1. K2FeO4 (space group #62): r²SCAN iron-57 quadrupolar splitting (QS) 0.06 mm/s
2. Cs4FeWO8 (space group #11): r²SCAN iron-57 quadrupolar splitting (QS) 0.07 mm/s